Ir8Nb (I4/mmm) | GFN1-xTB (tight binding) | lowest optical phonon at the zone centre (negative if imaginary) 50.30 cm⁻¹
Be4CsAs3 (P4/mmm) | PBEsol | lowest optical phonon at the zone centre (negative if imaginary) 61.03 cm⁻¹